DFT results

Crystal, Symmetry, System, Method, Remark, Result
LuNiGa4, Cmcm, "r2SCAN structure, axes a < c < b", r²SCAN + SOC, -, "product of bulk resistivity and electron mean free path for current along a, with constant mean free path 11.9 ×10⁻¹⁶ Ω m²; ρλ along the b axis at constant λ 26.3 ×10⁻¹⁶ Ω m²; ρ₀λ product along c (constant mean free path approximation) 14.9 ×10⁻¹⁶ Ω m²; ρλ product (constant mean free path, from the direction-averaged conductivity) 15.8 ×10⁻¹⁶ Ω m²"
zinc-blende Si0.5Ge0.5, -, "Ge monovacancy (V_Ge), ordered alloy, total magnetic moment 0 μB for q = 0 and 1 μB for q = -1", HISS, the same atoms are lower as another defect; the spin is unsure; this method missed its lab check, (0/-) level relative to the valence band maximum 0.66 eV; (0/-) level's depth below the conduction band minimum 0.69 eV
α-quartz SiO2, -, "interstitial Li (Li_i), charge 0, spin 1/2, about C1 symmetry, nucleus: O with 2 Si at 1.60 to 1.65 Å, 1.65 Å from the atom with the most spin", PBEsol on HSE06 geometries, this charge is never the stable one; its structure isn't quite that of the measured centre, Fermi contact hyperfine coupling a_iso of ¹⁷O -75.9 MHz; b(¹⁷O) in A∥ = a + 2b -2.99 MHz; ¹⁷O quadrupole coupling constant -5.62 MHz; integrated spin magnetization in the atom's Voronoi volume 0.033 electrons
OH adsorbed on O-precovered Rh(111) with 6.0 O atoms per nm², -, in-plane cell area 1.01 nm², RPBE//rev-vdW-DF2, the same calculation in rev-vdW-DF2 missed its lab check on clean surfaces, formation energy w.r.t. H2O(g) + H2(g) 0.78 eV; ΔΔE_ads vs. clean surface (positive = weaker binding) 0.25 eV
bare AlN (10-10) substrate, -, "O atom (bonded to H and C, and to Al of the surface) of intact adsorbed MeOH, adsorbed at a surface density of 1.08 × 10¹⁴ per cm²", PBEsol ΔSCF on r²SCAN+rVV10 geometries, "not checked against measurements; at best metastable, as a reacted form is lower", chemical shift ΔEb of the O 1s binding energy relative to O bound to H and C in gaseous methyl alcohol 0.67 eV
Ca-substituted perovskite SrTiO3 (2 Ca on Sr sites per 8 formula units), -, "zero-stress SQS, single configuration, sp. gr. Pmm2, pseudocubic c ≥ b ≥ a", r²SCAN+rVV10, not checked against measurements; the perovskite cell's tilts and polarity may come from its cation order, mean bridging-anion bond angle between neighbouring octahedra 165.7 degrees
wurtzite-type ZnO with sodium substituted on 8.33% and aluminum on 8.33% of the cation sites, -, "fully relaxed, single Zn40Na4Al4O48 SQS, single domain", DFT-HSE06, not checked against measurements, "e33 1.11 C m⁻²; e31 -0.47 C m⁻²; e15 -0.39 C m⁻²; piezoelectric stress constant e31,f of a clamped thin film -1.03 C m⁻²"
N vacancy near the interface of Si3N4 on the polar faces of GaN, -, "1.5 Å into the amorphous Si3N4 from interface 1, the Ga face, (0001), of GaN against Si3N4, total charge +2, reaction: H in the N vacancy → the vacancy + H on a nearby anion", DFT-HSE06, one path at one site in one model; not checked against measurements, "activation barrier in the forward direction 1.51 eV; reverse activation energy 2.31 eV; reaction energy, ΔE -0.80 eV"